Calculated properties

Crystal & Space group & Case & Theory & Remark & Vertical photoionization energy (hole release from charge +1) [eV] \\
\hline
monoclinic HfO$_{2}$ & P2$_{1}$/c & aluminum-for-hafnium substitution complexed with a hydrogen interstitial, net spin 1 μB at charge +1 and 0 μB at charge 0 & HSE & the same atoms are lower as another defect; the host also self-traps holes; such energies were too low in their lab check & 1.75 \\